compound	space group	system	theory	near-Fermi-level density of states (DOS, window half-width ≈ 0.2 eV) [states/eV per atom]
tetragonal BaGa4	I4/mmm, #139	(100) face, 6.8 Å slab	HSE06	0.455
Hf2Ge	I4/mcm	-	OFR2	0.402